MgTiNi<sub>4</sub> (F-43m, #216), in the unit cell of MgZrNi<sub>4</sub>
functional: r²SCAN
density of states within about 0.2 eV of the Fermi level: 0.747 states/eV per atom
shear modulus (Hill average): 66.37 GPa
Young's modulus (Hill average): 170.3 GPa
elastic constant C11: 197.5 GPa
elastic constant C12: 97.39 GPa
elastic constant C44: 80.17 GPa

Mn<sub>2</sub>C (I4/mcm, #140)
functional: MS1
theoretical band gap: 0.0 eV

Mg<sub>2</sub>Cd<sub>3</sub>Se<sub>3</sub>Te<sub>2</sub> (R3m, #160)
functional: PET-MAD-S 1.6+D3(BJ) (machine-learned potential)
shear modulus (Hill average): 15.49 GPa
Young's modulus (Hill average): 41.64 GPa
elastic constant C11: 69.23 GPa
elastic constant C12: 33.99 GPa
elastic constant C13: 29.88 GPa
elastic constant C33: 75.24 GPa

MgGeN<sub>2</sub> (R-3m, #166)
functional: r²SCAN
hole mass (harmonic mean over directions): 0.685 m_e
shear modulus (Hill average): 162.4 GPa
Young's modulus (Hill average): 386.9 GPa
elastic constant C11: 484.2 GPa
elastic constant C12: 119.4 GPa

BiGaAs<sub>2</sub> (R3m, #160)
functional: HSE
theoretical band gap: 0.0 eV

Sn<sub>2</sub>NiF<sub>6</sub> (P-3, #147), ↑↓↑↓ spin stacking of (10-11) planes
functional: rVV10
volume: 14 Å³ per atom

Co<sub>2</sub>AgSb<sub>4</sub> (R-3m, #166)
functional: HSE
formation energy: 0.1 eV per atom

Rh₂USi₂ (P4/nmm)
functional: PBEsol+SOC
net magnetic moment: 0.2 μB per atom

Ti<sub>6</sub>FeGa<sub>2</sub> (P-62m, #189)
functional: MACE-MPA-0 (machine-learned potential)
lowest optical phonon at the zone centre (negative if imaginary): 89.13 cm⁻¹

SrMgNiPdSi<sub>2</sub> (P2/m, #10)
functional: GGA-PBEsol
formation energy: -0.6 eV per atom

V<sub>2</sub>N (I4<sub>1</sub>/amd, #141)
functional: WC
density of states within about 0.2 eV of the Fermi level: 0.904 states/eV per atom

C<sub>2</sub>N<sub>2</sub>S (Cmce, #64)
functional: r2SCAN+D4
hole mass (harmonic mean over directions): 2.011 m_e